derived from perturbation theory for the dielectric response (r²SCAN) run on defect chalcopyrite ZnIn2Se4 finished: maximum refractive index n over all polarization directions = 2.62, mean Born dynamical charge on In = 2.81 e